Calculated properties

1. AlFe4Hf5 in P4/mmm, (110) surface plane, 8.8 Å thick film: r²SCAN net moment 0.32 μB per atom
2. IrRh2CoAl4 in R-3m, (10-10) surface, 6.0 Å film: r²SCAN net moment 0.13 μB per atom
3. Pt4Co3Fe2 in C2/m: LDA net moment 1.33 μB per atom
4. Ga6FeY2 in Fm-3m: LDA net moment 0.14 μB per atom
5. Al3IrCo3Ag in P4mm: GGA-PBEsol net moment 0.52 μB per atom
6. MnSi2 in I4/mmm: r²SCAN net moment 0.32 μB per atom
7. GdB2, (11-20) film, about 8 Å thick, with Y for the outermost Gd: r²SCAN net moment 1.45 μB per atom
8. AuPt2Fe, (11-20)-oriented film, about 8 Å thick, with copper in place of the outermost gold: LDA net moment 0.92 μB per atom
9. CoRu2 in P-6m2, (11-20) surface plane, 7.9 Å thick film: r²SCAN net moment 0.97 μB per atom
10. MnFe2F8 in I-42m, (101) surface, 13.0 Å film: r²SCAN (remark: not the ground state) net moment 1.36 μB per atom
11. Co2SrO3 in Cmmm: LDA net moment 0.56 μB per atom
12. CrV3Se8 in R-3m, 2D slab, thickness 1 layer: rVV10 net moment 0.13 μB per atom